Calculated properties

crystal	symmetry	system	functional	remark	result	expt.
monoclinic TiO	C2/m	-	Boltzmann equation in r²SCAN+U	-	share of the lattice thermal conductivity that is tunnelling between modes at 300 K by the Boltzmann equation in r2SCAN+U 1.00 %; mean width of the phonons, as a share of their frequency, at 300 K by the Boltzmann equation in r2SCAN+U 0.70 %	-
SZn	Pnma, orthorhombic	-	r²SCAN+D4	-	density 3.94 g/cm³; energy above competing phases 124 meV/atom	SZn (phase not stated): density = 4.079 g/cm³ (300 K)
BS	P-3m1, trigonal	carriers: electrons	a model fitted to full electron-phonon transport (PBEsol, on bands fitted to HSE06's)	not converged	best power factor with electrons, as a mean over directions, by a model fitted to full matrix elements 74 μW/(cm K²)	-
Hf3O9Y2	P-1, triclinic	-	r²SCAN	without LO-TO splitting	highest zone-center phonon 799 cm⁻¹	-
B2MgO6Zr	R-3, rhombohedral	-	r²SCAN	-	mean linear thermal expansion at 300 K in the full quasi-harmonic approximation by r2SCAN 6.6 10⁻⁶/K; share of the positive part of the expansion at 300 K that modes with a negative Grüneisen parameter cancel, by r2SCAN 3 %; ratio of the lattice thermal conductivity to the linear expansion at 300 K in r2SCAN 1.43 MW/m	-
IrSeTe	Pnma, orthorhombic	-	r²SCAN	-	magnetic moment 0.00 μB per atom	-
BPt6Sn2	Fm-3m, cubic	-	r²SCAN	-	magnetic moment 0.00 μB per atom	-
KSSeTa	P63mc, hexagonal	-	r²SCAN+rVV10	-	bulk modulus 77 GPa	-
HoRh4B4	P42/nmc	-	isotropic Eliashberg theory in r²SCAN	-	superconducting temperature by isotropic Eliashberg theory in r2SCAN 13.5 K	HoRh4B4 (B4LuRh4 type, Ccce): superconducting temperature = 1.4 K
Fe3Ir3Rh2	P4/mmm, tetragonal	-	r²SCAN	-	magnetic moment 0.00 μB per atom	-
InSe3Y	R3m, rhombohedral	-	r²SCAN+rVV10	-	formation energy -1.41 eV per atom	-
Pb4SSe3	Pm-3m, cubic	-	r²SCAN+rVV10	-	volume 28.3 Å³ per atom	-